Simulation summary

According to HSE, S substituting for F in a sheet of AcFBrI (1 in 9) (remark: doubtful) has an ionization energy of 7.10 eV. At the SevenNet-l3i5 (machine-learned potential) level, a substitutional Zn impurity at the Cu site (Zn_Cu) (next to 8 Cu and 4 Pt) in Cu5AuPt2 (No. 139) (1 in 20) shows a substitution energy of -0.68 eV. According to BEEF-vdW, neutral He at an interstitial site (He_i) in AlZn4Pd3La2 (No. 115) (30-atom cell, from the pure elements) (remark: doubtful: it includes the strain energy of another functional's geometry) has an E_f of 2.00 eV. According to GGA-PBEsol, a neutral B vacancy defect (Vac_B) (site 3 of 3) in W3Ta3B4 (No. 5) (30-atom cell) has a density of states N(E) averaged over approximately E_F ± 0.4 eV of 0.314 states/eV per atom. According to r²SCAN, a neutral Ni vacancy defect (Vac_Ni) (next to 2 Co, 8 Cu and 2 Ni) in Cu4Ni3Co (No. 115) (32-atom cell) has an avg. 1NN radial relaxation around the defect (+ outward, − inward) of -0.018 Å and a maximum host-atom displacement Δr_max of 0.050 Å. At the MACE-MPA-0 (machine-learned potential) level, Bi4NiCo3Zr4 (No. 215) shows a compression modulus of 142 GPa. At the r²SCAN level, Sr3TiRuO7 (I4mm) shows a density of states N(E) averaged over approximately E_F ± 0.4 eV of 0.140 states/eV per atom and a maximum atom-resolved spin moment of 1.236 Bohr magnetons. According to GGA-PBEsol, a substitutional Al impurity at the Sn site (Al_Sn) (site 2 of 2) in ordered Sn0.25Si0.75 (No. 115) (8.33% Al) has a computed E_gap (HOMO-LUMO) of 0.000 eV. According to r²SCAN, a substitutional O impurity at the C site (O_C) (site 2 of 2) in AlTa4C3 MAX phase (16.7% O) (remark: doubtful: the cells may differ in a second way, such as a distortion that only some of them made, so their differences needn't come from the stated change) has a density of states N(E) averaged over approximately E_F ± 0.4 eV of 0.344 states/eV per atom. According to DFT-LDA, the (100) surface of Cd5S2Se3 (Imm2) (4.2 Å film) (remark: doubtful: it includes the strain energy of another functional's geometry) has a surface energy of 0.46 J m⁻². According to GGA-PBEsol, the (110) facet of ReK3H6 (No. 225) (6.0 Å film) has a work function of 2.02 eV. According to GGA-PBEsol, a substitutional Si impurity at the In site (Si_In) (14-fold site) in In3MgCa4 (No. 166) (1 in 12) has a density of states N(E) averaged over approximately E_F ± 0.4 eV of 0.478 states/eV per atom. At the PBEsol+SOC level, Fe4ULiP4 (No. 65) shows a density of states N(E) averaged over approximately E_F ± 0.4 eV of 0.846 states/eV per atom. At the r²SCAN level, Ni substituting for Cr in CrRh2Sn (P4/mmm) (1 in 8) (remark: doubtful) shows a density of states N(E) averaged over approximately E_F ± 0.4 eV of 0.580 states/eV per atom, a spin polarization P close to the Fermi level of 55.15 %, a total magnetic moment per cell of 24.03 Bohr magnetons and a maximum atom-resolved spin moment of 3.503 Bohr magnetons. At the GGA-PBEsol level, the (010) facet of InZn2AgSr (No. 44) (8.7 Å film) shows a surface energy of 0.83 J m⁻². According to GGA-PBEsol, a neutral Ca vacancy defect (Vac_Ca) (16-fold site) in Ni7Pt2Ca3 (No. 166) (36-atom cell) has a density of states N(E) averaged over approximately E_F ± 0.4 eV of 1.175 states/eV per atom, a spin polarization P close to the Fermi level of -19.51 % and a maximum atom-resolved spin moment of 0.319 Bohr magnetons. According to HSE, the (010) facet of LaAcS4 (No. 8) (7.7 Å film) has an ionization energy of 4.90 eV. According to MACE-MPA-0 (machine-learned potential), Pt5Fe4Nb (No. 123) has a ΔH_f of -0.33 eV per atom. According to optB88-vdW, a neutral Ag vacancy in SrAg2Te2 (I4/mmm) (25-atom cell, from the pure elements) (remark: doubtful: it includes the strain energy of another functional's geometry) has an E_f of 0.41 eV. At the r²SCAN level, Zr3Au2In (P4/mmm) shows a ΔH_f of -0.51 eV per atom. According to N12, a neutral Mn-on-Ni antisite (site 2 of 5) in VMnNi14 (P4/mmm) (32-atom cell, from the pure elements) (remark: doubtful: it includes the strain energy of another functional's geometry) has an E_f of -0.23 eV. According to GGA-PBEsol, a neutral Zr vacancy defect (Vac_Zr) (site 1 of 2) in TiZr2GeO8 (No. 44) (36-atom cell) (remark: doubtful: the moment doesn't fit the electron count, so bands are partly filled on this k-mesh) has a total magnetic moment per cell of 3.269 Bohr magnetons and a maximum atom-resolved spin moment of 0.911 Bohr magnetons. According to optB88-vdW, InAuMg2 (No. 123) has a density of states N(E) averaged over approximately E_F ± 0.4 eV of 0.341 states/eV per atom. At the r²SCAN level, a neutral Ti vacancy (11-fold site) in Ti5GeSi2 (Fmmm) (32-atom cell, from the pure elements) shows an E_f of 2.86 eV. According to r²SCAN, a neutral O interstitial in CaMnRhP2 (I-4m2) (25-atom cell) has a maximum host-atom displacement Δr_max of 0.275 Å. At the r²SCAN level, In2Ir2Sr (No. 139) shows a density of states N(E) averaged over approximately E_F ± 0.4 eV of 0.500 states/eV per atom. According to HSE, BiTaNa2O6 (No. 146) has a ΔH_f of -1.87 eV per atom. At the PET-MAD-S 1.6 (machine-learned potential) level, AlIrZrMg (No. 216) shows a longitudinal wave velocity of the polycrystalline aggregate of 5.056 km/s, a transverse wave speed c_T in a polycrystalline solid of 2.677 km/s and a Debye characteristic temperature from elastic data of 348.0 K. According to r2SCAN+rVV10+SOC, the (100) facet of Ga2CuAsTe2 (No. 119) (6.2 Å film) (remark: doubtful: it includes the strain energy of another functional's geometry) has a surface energy of 0.65 J m⁻². At the GGA-PBEsol level, Mn4IrPt3Sn4 (P-43m) shows a computed band gap of 0.00 eV. At the HSEsol level, CoTiSi (No. 129) shows a density of states N(E) averaged over approximately E_F ± 0.4 eV of 0.478 states/eV per atom. According to HSE, the (100) facet of NiSbAs (No. 31) (9.3 Å film) (remark: doubtful: it includes the strain energy of another functional's geometry) has a surface energy of 1.01 J m⁻².